[r2SCAN] ZnTa2N4 [I4_1/amd], Ga_Zn defect, 1 out of 4: substitution energy E_sub = -0.45 eV
[r2SCAN] antifluorite magnesium germanide, Sn_Mg defect, 1 out of 32: substitution energy E_sub = 1.85 eV
[PBEsol] Ti2CrIr [P4/mmm], Ag substituting for Ir, 1 in 8: substitution energy E_sub = 2.90 eV
[PBEsol+D3(BJ)] 3C-silicon carbide, Mg_Si defect, 1 out of 27 (remark: doubtful: it includes the strain energy of another functional's geometry): substitution energy E_sub = 4.51 eV